Crystal  Space group  System  Functional  Average surface energy [J/m²]  Directionally averaged mean tensile surface stress f [N/m]
MnFe6Ga  P-6m2  (10-10) surface plane, outermost layer FeGa, subsurface 2 Fe and, on the other side, outermost layer MnFe, subsurface 2 Fe  DFT (r2SCAN)  1.83  1.4
MnPd5  P-62m  (10-11) surface plane, outermost layer a half-occupied layer of Mn, subsurface Pd  DFT (r2SCAN)  1.81  1.5